At the r2SCAN+rVV10 level, the etch step (*O)3Si(OH) + H2O(g) + H2O(g) → (*O)2Si(OH)2 + *OH + H2O(g) (H2O breaking the Si-O back bond, with a second H2O as the proton's relay) on amorphous SiO2 with 4.1 OH per nm² (at a site where one Si atom starts bonded to O at 1.59, O at 1.61, O at 1.64, O at 1.65 Å, 1.45 nm² cell) (remark: not checked against measurements; one patch of a glass that a learned potential made; one site of one small amorphous model; the surface is metastable, as it has a lower form) shows a co-adsorption energy of both molecules before reaction (negative if bound) of -1.36 eV, a reaction energy (from the separated reactants to the separated products) of -0.98 eV, a reaction energy (from the separated reactants to the separated products, at the best site found) of -1.27 eV and a reaction energy (from the separated reactants to the adsorbed products, before desorption) of -1.71 eV.

At the B2GP-PLYP-D3(BJ)//ωB97X-D3(BJ) level, the gas-phase DEA reaction TiF4(PH3) + e⁻ → TiF3(PH3)⁻ + F (remark: not checked against measurements) shows a thermochemical threshold energy at 0 K of 4.92 eV.

At the RPBE//rev-vdW-DF2 level, cyclo-[CH2CH2CHCHCH] on Si-terminated CoSi2(111) (remark: the same calculation in rev-vdW-DF2 missed its lab check) shows a formation energy (against CH4(g) and H2(g)) of 6.11 eV.

According to HSE06 on r2SCAN+rVV10 geometries, layered hexagonal (held flat) GaN with Zn on 33.3% of the cation sites and Nb on 16.7% of the cation sites (stress-free, one quasi-random Ga24Zn16Nb8N48 cell) (remark: not checked against measurements) has a highest filled level relative to the wurtzite phase's (aligned at the anions) of -0.70 eV and a lowest empty level relative to the wurtzite phase's (aligned at the anions) of -0.18 eV.

At the DD-r2SCAN level, B on Si's site next to interstitial H in β-Si3N4 (P63/m) (net spin 0 μB at charge 0 and 1 μB at charge -1, in a metastable form at charge 0) (remark: a lower electronic state was found; one charge is never the lowest (negative U); from an extrapolated curve; such values missed their lab check) shows a relaxation energy (charge -1, from the geometry of charge 0) of 2.56 eV.

At the one-shot HSE06 on r2SCAN+rVV10 orbitals and geometries level, a free-standing (100) film of 8 cation layers cut from polar orthorhombic (Pca21) Hf0.5Zr0.5O2 (polar axis c, Hf and Zr in alternate planes, with 2 × (O replaced by 2 F) on each face per 26 Å² cell) (remark: this method missed its lab check; the k-mesh can miss a band edge) shows an ionisation energy (from the bulk band edge, polarization's positive face) of 10.06 eV and an ionisation energy (from the bulk band edge, polarization's negative face) of 10.25 eV.

At the r2SCAN+rVV10 on rescaled rev-vdW-DF2 geometries level, one Sb atom filling a single Al vacancy 2.1 Å beneath the Al/Co-terminated (110) facet of CoAl (remark: the same calculation in rev-vdW-DF2 missed its lab check on pure metals; the slab may have a lower magnetic state) shows a substitution energy (Sb taken from gaseous SbH3 minus 3/2 H2, Al returned to solid Al) of 0.53 eV and a segregation energy (from the like site 4.1 Å deep, negative if this site is favored) of -0.45 eV.

At the ωB97M-V/SMD//B3LYP-D4 with no outer waters level, the ligand-exchange equilibrium [Ni(H2O)6]²⁺ + C2H8N2 ⇌ [Ni(C2H8N2)(H2O)4]²⁺ + 2 H2O in water (ligand, in any protonation state: ethylenediamine) (remark: this method missed its lab check; the method's mean absolute error on like measurements is 8.1 log units) shows a log10 of the binding constant at 25 °C of 13.7 and a standard Gibbs energy of reaction at 25 °C of -78.4 kJ/mol.